Computed values

compound  symmetry  system  theory  remark  result
a-Ga-Zn-O (cation ratio Ga:Zn = 5:1)  -  H atom (of a hydroxyl; nearest O at 0.989 and 1.80 Å; its O has Ga at 1.92 Å (which has 5 O), Ga at 1.95 Å (4 O)) at interstitial H (charge +1; as a hydroxyl; nearest metals Ga at 2.4 Å, Ga at 2.4 Å, Ga at 2.4 Å, Ga at 2.5 Å and Ga at 2.9 Å)  HSE06 on r2SCAN geometries  such values missed their lab check, which had only other elements; a learned potential made the glass  nuclear quadrupole coupling constant C_Q of ²H 0.218 MHz; asymmetry parameter η of the electric field gradient tensor 0.11
O_i point defect near the interface of a-Al2O3 on a-In3GaZn2O8  -  in a-In3GaZn2O8 2.4 Å from interface 1, nearest neighbours 2 Ga + 1 O when q = +2, 2 Ga + 1 Zn when q = -2  r2SCAN  one site in one model; shallow levels aren't counted; the defect moves or rebonds away from this site; its depth differs with its charge  stable charge state at the VBM of amorphous In3GaZn2O8 1 e; charge state of lowest formation energy at the conduction band minimum of amorphous In3GaZn2O8 -2 e
W (tungsten)  Im-3m  ordered Be-for-W substitution (1 per 16 W sites), neutral W15Be supercell, space group Pm-3m, uniaxial tension along [100], transverse stresses relaxed  r2SCAN  -  elastic strain energy per atom under a tensile strain of 15% 261.7 meV per atom; elastic strain energy per atom under a tensile strain of 17.5% 317.7 meV per atom
near-interface V_Ga, fully strained (pseudomorphic) In0.5Ga0.5As on InP(001)  -  8.1 Å into the In0.5Ga0.5As from interface 1, at a site bonded to 4 As, Fermi level at the VBM of In0.5Ga0.5As, against α-Ga  HSE06  one site in one model; the defect moves or rebonds away from this site; not converged with the cell's size; a hybrid's energy for a metal is a doubtful reference; not checked against measurements  defect formation energy E_f for q = +1 2.63 eV
clean c(4×4)β-reconstructed AlAs(001) surface  -  reaction SiH4(g) → SiH3* + H* (dissociative adsorption) at the two atoms of one dimer (bare As and bare As), dimer at the middle position of its block, surface cell of 1.28 nm²  transition-state theory on rev-vdW-DF2//r2SCAN+rVV10  r2SCAN+rVV10 missed its lab check on barriers  base-10 logarithm of the forward reaction rate (s⁻¹ per vacant site) for the gaseous reactant at 1 Torr and 400 °C -6.7; base-10 logarithm of the forward reaction rate (s⁻¹ per vacant site) for the gaseous reactant at 1 Torr and 550 °C -4.8; base-10 logarithm of the forward reaction rate (s⁻¹ per vacant site) for the gaseous reactant at 1 Torr and 700 °C -3.5
amorphous In-Ga-Zn-O (In:Ga:Zn = 2:1:1)  -  In atom (bonded to 6 O at 2.07 to 2.23 Å) (the lower in coupling of 2 such), defect-free, melt-quenched sample 8  r2SCAN with semicore states  such values missed their lab check, which had only other elements; a learned potential made the glass  ¹¹⁵In quadrupolar coupling constant C_Q -156 MHz
H2* on O-precovered Rh(211), 7.5 O nm⁻²  -  lateral cell area: 1.07 nm²  rev-vdW-DF2  -  Bader charge on the adsorbate (net) 0.03 e; ΔWF on adsorption -0.07 eV; highest adsorbate normal-mode frequency (harmonic approximation) 2305 cm^-1
cubic RuTi intermetallic  Pm-3m  vacancy-assisted Nb migration, substituting for Ti, as a complex with a vacant Ti site  optB86b-vdW on r2SCAN geometries  not checked against measurements; activation energies built on it missed their lab check  migration energy for three-dimensional diffusion 2.96 eV; maximum saddle-point energy of the dopant-moving jumps, with the lowest dopant–vacancy pair as zero 2.96 eV
rutile GeO2  P42/mnm  Os on Ge's site, charge +1, spin 3/2, about D2h symmetry, nucleus: O with 3 Ge at 1.88 to 1.91 Å, 3.45 Å from the atom with the most spin, mean of 4 alike  PBEsol on HSE06 geometries  the ground state is unsure; not a gapped ground state in this method  ¹⁷O isotropic hyperfine coupling constant -3.60 MHz; ¹⁷O dipolar hyperfine coupling T (A∥ = a_iso + 2T) -0.69 MHz; ¹⁷O CQ 7.97 MHz; spin density integrated over the atom's Voronoi cell 0.016 electrons
β-Ga2O3  C2/m  N on O's site next to a vacancy of O, on the O site with 3 Ga neighbours at a mean 1.91 Å and the O site with 4 Ga neighbours at a mean 2.01 Å, net spin 1 μB at charge 0 and 0 μB at charge -1, in a metastable form at charge -1  HISS  one charge is never the lowest (negative U); the host also self-traps holes; such values missed their lab check  FWHM at 0 K of the luminescence from hole capture by a centre of charge -1 0.54 eV
gas-phase reaction MoH2Cp2 + Si(OH)3(Si(OH)3) → MoH(Si(OH)3)Cp2 + SiH(OH)3  -  second reactant: a molecular model of an oxygen vacancy, which is an Si-Si bond; surface modeled: silica  ωB97M-V//ωB97X-D3(BJ)  not checked against measurements  H(products) − H(reactants) at 298 K -62.8 kJ mol⁻¹; Gibbs free energy of reaction at 100 °C and 1 bar -64.1 kJ mol⁻¹; Gibbs free energy of reaction at 200 °C and 1 bar -64.6 kJ mol⁻¹; Gibbs free energy of reaction at 300 °C and 1 bar -65.1 kJ mol⁻¹; Gibbs free energy of reaction at 400 °C and 1 bar -65.5 kJ mol⁻¹
exchange reaction Mo(CH3)2F4(g) + Al(CH3)3(g) → Mo(CH3)3F3(g) + Al(CH3)2F(g)  -  -  ωB97X-D3(BJ)  -  r_Mo–C (new bond in product 1) 2.16 Å; Mayer bond order of the first product's new molybdenum–carbon bond 1.05; q_Mo (Hirshfeld, product 1) 0.91 e; new Al–F bond length in the second product 1.67 Å; Al–F Mayer bond order in the second product (new bond) 1.06; Hirshfeld (stockholder) charge on the second product's Al atom 0.65 e
near-interface O vacancy with 2 N substituted for 2 O beside it, for amorphous HfO2 on amorphous In2O3  -  within non-crystalline In2O3, 2.4 Å from interface no. 1  HSE06  one site in one model; one charge is only metastable; the glass itself may hold the carrier; the defect moves or rebonds away from this site; includes a wider rearrangement of the stack; an unsure charge correction; this method missed its lab check  +5/0 CTL referenced to the VBM of amorphous In2O3 2.08 eV
bare Ag(111)  -  ordered monolayer of the alkyne C14H26 (R-C≡CH → RCC* + ½ H2, R = dodecyl), 3.97 molecules per nm², 2 per cell  rev-vdW-DF2  this kind of calculation missed its lab check  SAM thickness (uncoated surface's top atom to molecules' top atom, H atoms excluded) 12.8 Å
wurtzite GaN  P63mc  In on Ga's site next to a vacancy of Ga, net spin 2 μB at charge -1 and 1 μB at charge -2, in a metastable form at charge -2  r2SCAN  such values missed their lab check  photoluminescence linewidth at 0 K for recombination of a conduction-band electron with the defect in charge state -1 0.31 eV; FWHM at 0 K of the luminescence from hole capture by a centre of charge -2 0.31 eV
Si3H8* dissociation to SiH3SiH2SiH2* + H* on the (111) face of Si-terminated CoSi2 carrying 1.8 PF3 per nm²  -  lateral cell area: 1.12 nm²  r2SCAN+rVV10//rev-vdW-DF2  not checked against measurements  ΔrE for separately adsorbed species -1.24 eV
aqueous oxidation of the Si-B bond of SiH2(OH)-BH3⁻ (a cluster model of boron-doped silicon) by H2O2 with HCl  -  extra explicit H2O: 3, etchant: 1 M and preassociated, oxidation: single-step  LC-ωPBE-D3(BJ)/SMD//B3LYP-D4  this method missed its lab check; the change with temperature is unreliable; another of the molecules may react from a side branch more easily; a lower path may exist  log10 of the Eyring rate constant per bond (s⁻¹) at 80 °C and 1 M preassociated etchant -8.0
homogeneous gas-phase protolytic reaction between TaF5 and PH3 producing Ta(PH2)F4 and HF  -  -  PBE0-D3(BJ)//ωB97X-D3(BJ)  the same calculation in ωB97M-V missed its lab check on transition metals' reaction enthalpies  H(products) − H(reactants) at 298 K 119.8 kJ mol⁻¹
reaction Ru(cymene)(chd)* + O* → Ru(cyclo[CH2CHCHCHCHCH])(cymene)* + OH* on Ru(0001) precovered with 7.5 O per nm²  -  1.59 nm² cell, chd: 1,3-cyclohexadiene, cymene: p-cymene  r2SCAN+rVV10//rev-vdW-DF2  the same calculation in rev-vdW-DF2 missed its lab check on clean surfaces' barriers; it binds differently on the clean surface; the clean surface's cell may differ in width  difference in gas-referenced transition-state energy between the covered and clean surfaces (covered − clean) 0.16 eV
Y-doped GaSb (F-43m, 5.5×10²⁰ cm⁻³, 3.12% of Ga sites substituted)  -  neutral dopant superlattice, lattice fixed at the undoped r2SCAN+rVV10 value, 3m site, without SOC  r2SCAN  not checked against measurements; another form is close in energy, and other methods may prefer it  shift caused by doping in the lowest of the levels split from the top of the valence band 0.043 eV; weight of the lowest split VBM level in the spectral function 47 %; shift caused by doping in the second lowest of the levels split from the top of the valence band 0.100 eV; SW of the 2nd-lowest VBM sublevel 43 %
Ge-Si bond breaking by F⁻(aq) in SiGe modeled as a GeH2(SiH3)-SiH3 cluster  -  no further explicit solvent waters, etchant at 1 M, direct pathway, no adduct  B3LYP-D4/C-PCM  this method missed its lab check; rough, as its top isn't a saddle; with so few waters the barrier may be far off; ωB97M-V's barriers for Ge and SiGe are far above those from measured etch rates  ΔG at 25 °C from the lower to the upper of the two points defining the ωB97M-V barrier 116.6 kJ mol⁻¹
a-Ga-Zn-O (cation ratio Ga:Zn = 2:1)  -  O atom (neighbours Ga at 1.83 Å (which has 4 O), Ga at 1.87 Å (5 O), Zn at 1.95 Å (4 O)), quenched structure 1, no defects, broadening of 1 eV, energy axis shifted so the ZnO peak matches experiment  LAK with a full core hole on r2SCAN geometries  such values missed their lab check; a learned potential made the glass  O K-edge XANES onset energy at σ = 0.25 Mb 532.63 eV; O K-edge absorption centroid position in the 528–548 eV window 538.48 eV; O K-edge NEXAFS peak position (1st of 2) 534.8 eV; energy position of oxygen K-edge XANES peak 2 of 2 540.0 eV
polar orthorhombic (Pca21) ZrO2 with Ca on 6.25% of the cation sites and compensating vacancies on 3.12% of the O sites  -  (001) layer under equibiaxial strain of +2%, one Zr30Ca2O62 special quasi-random cell, domain-wall-free switching through Pbcm with oxygen displaced across the cation layers  r2SCAN  not checked against measurements; the polar phase is strongly distorted  ΔEsw (switching barrier) 162.4 meV per formula unit; E_reversed − E_initial (dopants fixed in place) 2.9 meV per formula unit; Ps along c (ΔP/2) 76.0 μC/cm2
the aqueous cleavage of the Hf-O bond of HfF3-OHf(OH)3 (a cluster model of HfO2) by HCl  -  3 further explicit waters, etchant at 1 mol/L, its parts already together, a path on which the metal first binds the new group  PBE0-D3(BJ)/SMD//B3LYP-D4  this method missed its lab check; the metal has fewer neighbors than in many solids, so may react far more easily than its film; the metal may hold too few waters; ωB97M-V's barriers on metals are below measured ones; forms with a further bridge, which can be much lower, were left out  Gibbs energy of activation at 25 °C taken as the largest increase from the reactants or any preceding minimum 58.4 kJ mol⁻¹; log10 of the Eyring rate constant per bond (s⁻¹) at 25 °C and 1 M preassociated etchant 2.6